Simulation summary

Q: What does WC give for δ′-Ti2N (space group I41/amd)?
A: The calculated energy gap is 0.00 eV.

Q: What does PET-OMat-S+D3(BJ) (machine-learned potential) give for Cl8CuPdSr2 (space group Fmmm) (remark: not the ground state)?
A: The formation energy per atom is -1.73 eV/atom.

Q: What does PET-OMAD-S (machine-learned potential) give for H6LaNaRu (space group F-43m)?
A: The G_Hill is 26.12 GPa, the polycrystalline Young's modulus (Hill) is 67.69 GPa, the single-crystal elastic constant C11 is 93.52 GPa, the single-crystal elastic constant C12 is 36.11 GPa, the single-crystal elastic constant C44 is 24.52 GPa and the polycrystalline Poisson's ratio ν (Hill average) is 0.296.

Task: estimate the r²SCAN+D3(BJ) result for Hf3SSe2Te3 (space group P3m1) (-1.5% biaxial strain in the (0001) plane).
Answer: out-of-plane strain normal to (0001) 0.795 %